Relaxed structures from a DFT study of Cd on Ga's site next to S on N's site in GaN (P63mc)

They can include metastable forms, forms that only their symmetry keeps from distorting, and reference structures, such as a clean host or a free molecule. Many lattices were held, and may come from another functional. Learned potentials proposed many of the starting structures, and made any amorphous part.

A supercell with the defect (1 Cd, 35 Ga, 35 N and 1 S atoms), relaxed in r2SCAN:
72
Lattice="-7.9599 2.7574 5.1846 7.9599 -2.7574 5.1846 4.7759 8.2721 5.1846" pbc="T T T"
N 0.029 1.838 1.95
Ga 1.602 0.917 2.597
Ga -1.586 0.95 2.568
N 4.776 0.933 4.544
N -1.591 1.178 4.454
N -3.21 3.73 4.547
N 0.033 3.689 4.539
N 3.158 3.692 4.535
N 6.39 -1.808 4.576
N 1.632 0.959 4.551
Ga 4.752 4.567 5.145
Ga 3.154 7.369 5.117
Ga 4.824 -0.898 5.191
Ga 6.374 1.825 5.188
Ga -3.191 1.902 5.179
Ga 0.016 1.86 5.181
Ga 3.211 1.881 5.189
Ga -1.564 4.546 5.183
Ga 1.585 4.602 5.2
N 4.767 -0.901 7.126
N -3.174 1.848 7.137
N 0.006 1.837 7.133
N 3.187 1.846 7.135
N 6.37 1.83 7.139
N -4.775 4.597 7.142
N -1.583 4.585 7.135
N 1.593 4.579 7.135
N 4.766 4.554 7.089
N 7.944 4.594 7.146
N -0.028 7.366 7.124
N 3.144 7.377 7.084
N 6.408 7.374 7.083
Ga 4.773 6.439 7.447
Ga 1.563 6.424 7.747
Ga -1.58 0.948 7.821
Ga 1.595 0.944 7.785
Ga 4.774 0.927 7.784
Ga 7.962 0.914 7.781
Ga -3.18 3.684 7.78
Ga 0.005 3.67 7.787
Ga 3.177 3.679 7.782
Ga 6.358 3.667 7.776
Ga 9.523 3.662 7.829
Ga -4.807 6.431 7.787
Ga -1.577 6.414 7.796
Ga 7.974 6.437 7.766
Ga 0.032 9.181 7.798
N 1.353 6.315 9.634
N 1.588 0.916 9.72
N -0.02 3.639 9.731
N 3.143 3.645 9.735
N 6.388 3.616 9.728
N -1.642 6.412 9.729
S 4.854 6.396 9.679
N 8.037 6.439 9.721
N 0.022 9.182 9.736
N 9.514 3.67 9.768
N -3.168 9.181 9.769
Ga -1.56 10.116 10.324
Ga 0.015 1.831 10.384
Ga 3.151 1.821 10.38
Ga 1.551 4.583 10.366
Ga 7.939 4.603 10.375
Ga -0.071 7.334 10.368
Ga 4.772 4.327 10.465
Cd 2.886 7.518 10.494
Ga 6.614 7.478 10.469
N 1.582 4.601 12.318
N 4.773 4.564 12.368
N 6.398 7.363 12.373
N 3.176 7.354 12.607
Ga 4.787 6.427 12.983

A supercell with the defect (1 Cd, 35 Ga, 35 N and 1 S atoms), relaxed in HSE06:
72
Lattice="-7.9599 2.7574 5.1846 7.9599 -2.7574 5.1846 4.7759 8.2721 5.1846" pbc="T T T"
N 0.028 1.839 1.95
Ga 1.601 0.917 2.595
Ga -1.586 0.951 2.57
N 4.775 0.933 4.545
N -1.592 1.174 4.457
N -3.21 3.729 4.547
N 0.032 3.69 4.54
N 3.158 3.692 4.536
N 6.39 -1.807 4.577
N 1.632 0.958 4.551
Ga 4.753 4.566 5.144
Ga 3.153 7.37 5.117
Ga 4.824 -0.899 5.19
Ga 6.373 1.826 5.187
Ga -3.19 1.901 5.178
Ga 0.014 1.861 5.18
Ga 3.21 1.881 5.188
Ga -1.564 4.546 5.182
Ga 1.584 4.602 5.199
N 4.767 -0.901 7.127
N -3.175 1.848 7.137
N 0.005 1.837 7.134
N 3.187 1.846 7.136
N 6.37 1.83 7.14
N -4.775 4.597 7.142
N -1.584 4.585 7.136
N 1.593 4.579 7.136
N 4.766 4.556 7.088
N 7.944 4.595 7.147
N -0.028 7.365 7.125
N 3.145 7.377 7.085
N 6.407 7.374 7.082
Ga 4.773 6.44 7.44
Ga 1.562 6.424 7.75
Ga -1.581 0.947 7.821
Ga 1.594 0.944 7.785
Ga 4.774 0.927 7.782
Ga 7.962 0.914 7.781
Ga -3.18 3.683 7.779
Ga 0.005 3.67 7.787
Ga 3.177 3.679 7.78
Ga 6.358 3.668 7.775
Ga 9.524 3.663 7.829
Ga -4.807 6.431 7.787
Ga -1.577 6.414 7.796
Ga 7.973 6.437 7.766
Ga 0.031 9.181 7.797
N 1.356 6.318 9.638
N 1.587 0.917 9.72
N -0.02 3.64 9.732
N 3.144 3.645 9.736
N 6.387 3.617 9.73
N -1.641 6.413 9.729
S 4.859 6.393 9.675
N 8.036 6.441 9.723
N 0.022 9.182 9.736
N 9.514 3.671 9.769
N -3.168 9.182 9.77
Ga -1.56 10.117 10.322
Ga 0.014 1.832 10.383
Ga 3.151 1.821 10.378
Ga 1.551 4.585 10.365
Ga 7.94 4.602 10.375
Ga -0.07 7.333 10.367
Ga 4.772 4.324 10.467
Cd 2.894 7.514 10.493
Ga 6.616 7.48 10.47
N 1.582 4.601 12.319
N 4.773 4.563 12.368
N 6.398 7.364 12.372
N 3.174 7.355 12.607
Ga 4.784 6.428 12.982

A supercell with the defect (1 Cd, 35 Ga, 35 N and 1 S atoms), relaxed in PBEsol:
72
Lattice="-7.9599 2.7574 5.1846 7.9599 -2.7574 5.1846 4.7759 8.2721 5.1846" pbc="T T T"
N 0.028 1.839 1.95
Ga -1.585 0.949 2.57
Ga 1.601 0.917 2.597
N 4.776 0.933 4.544
N -1.591 1.173 4.457
N -3.21 3.728 4.547
N 0.032 3.688 4.54
N 3.157 3.692 4.536
N 6.391 -1.807 4.575
N 1.631 0.959 4.55
Ga 4.752 4.567 5.144
Ga 3.153 7.37 5.116
Ga 4.824 -0.899 5.191
Ga 6.373 1.826 5.188
Ga -3.191 1.898 5.18
Ga 0.015 1.858 5.182
Ga 3.21 1.881 5.189
Ga -1.565 4.545 5.183
Ga 1.583 4.602 5.2
N 4.768 -0.902 7.127
N -3.175 1.848 7.137
N 0.005 1.838 7.133
N 3.188 1.846 7.136
N 6.37 1.83 7.139
N -4.775 4.597 7.142
N -1.583 4.585 7.135
N 1.593 4.579 7.136
N 4.766 4.554 7.088
N 7.944 4.595 7.146
N -0.027 7.366 7.125
N 3.144 7.377 7.083
N 6.408 7.375 7.082
Ga 4.773 6.44 7.444
Ga 1.564 6.425 7.749
Ga -1.581 0.948 7.819
Ga 1.595 0.944 7.785
Ga 4.774 0.926 7.784
Ga 7.962 0.914 7.782
Ga -3.18 3.684 7.78
Ga 0.005 3.671 7.788
Ga 3.178 3.68 7.782
Ga 6.358 3.668 7.776
Ga 9.523 3.662 7.827
Ga -4.807 6.431 7.787
Ga -1.576 6.414 7.796
Ga 7.973 6.437 7.767
Ga 0.032 9.181 7.798
N 1.357 6.319 9.637
N 1.587 0.917 9.72
N -0.02 3.64 9.731
N 3.142 3.646 9.735
N 6.388 3.615 9.729
N -1.64 6.413 9.729
S 4.853 6.396 9.678
N 8.037 6.439 9.721
N 0.021 9.182 9.736
N 9.513 3.67 9.767
N -3.168 9.182 9.766
Ga -1.561 10.117 10.323
Ga 0.015 1.832 10.384
Ga 3.151 1.821 10.379
Ga 1.552 4.585 10.367
Ga 7.939 4.602 10.376
Ga -0.069 7.335 10.37
Ga 4.772 4.325 10.466
Cd 2.892 7.514 10.494
Ga 6.615 7.478 10.469
N 1.582 4.601 12.318
N 4.773 4.563 12.369
N 6.398 7.364 12.373
N 3.174 7.355 12.604
Ga 4.786 6.428 12.978

A supercell with the defect (1 Cd, 35 Ga, 35 N and 1 S atoms), relaxed in RPBE:
72
Lattice="-7.9599 2.7574 5.1846 7.9599 -2.7574 5.1846 4.7759 8.2721 5.1846" pbc="T T T"
N 0.03 1.837 1.951
Ga -1.585 0.947 2.567
Ga 1.602 0.916 2.598
N 4.775 0.934 4.543
N -1.59 1.178 4.453
N -3.211 3.732 4.547
N 0.034 3.688 4.539
N 3.156 3.693 4.535
N 6.391 -1.806 4.576
N 1.631 0.958 4.55
Ga 4.75 4.567 5.144
Ga 3.153 7.369 5.112
Ga 4.824 -0.898 5.19
Ga 6.374 1.825 5.189
Ga -3.191 1.902 5.18
Ga 0.017 1.857 5.182
Ga 3.211 1.882 5.189
Ga -1.564 4.544 5.183
Ga 1.583 4.603 5.201
N 4.767 -0.901 7.126
N -3.175 1.848 7.137
N 0.006 1.837 7.132
N 3.188 1.846 7.136
N 6.37 1.829 7.14
N -4.775 4.598 7.143
N -1.582 4.585 7.135
N 1.594 4.579 7.136
N 4.766 4.553 7.09
N 7.944 4.594 7.146
N -0.028 7.366 7.124
N 3.143 7.378 7.083
N 6.41 7.375 7.084
Ga 4.773 6.44 7.444
Ga 1.566 6.426 7.746
Ga 1.595 0.944 7.784
Ga 4.775 0.926 7.784
Ga 7.962 0.913 7.782
Ga -1.58 0.95 7.819
Ga -3.179 3.684 7.78
Ga 0.006 3.67 7.788
Ga 3.178 3.68 7.783
Ga 6.358 3.668 7.776
Ga 9.521 3.661 7.828
Ga -4.807 6.432 7.786
Ga -1.575 6.413 7.796
Ga 7.973 6.437 7.766
Ga 0.033 9.181 7.798
N 1.353 6.316 9.633
N 1.587 0.916 9.719
N -0.02 3.638 9.732
N 3.141 3.648 9.735
N 6.389 3.616 9.728
N -1.643 6.412 9.729
S 4.851 6.398 9.678
N 8.037 6.438 9.719
N 0.023 9.181 9.737
N 9.511 3.67 9.769
N -3.167 9.181 9.768
Ga -1.56 10.117 10.322
Ga 0.016 1.831 10.385
Ga 3.15 1.822 10.381
Ga 1.553 4.585 10.367
Ga 7.936 4.604 10.375
Ga -0.071 7.335 10.37
Ga 4.772 4.327 10.465
Cd 2.887 7.517 10.496
Ga 6.614 7.477 10.469
N 1.582 4.601 12.318
N 4.774 4.565 12.369
N 6.397 7.362 12.374
N 3.176 7.354 12.61
Ga 4.789 6.426 12.977
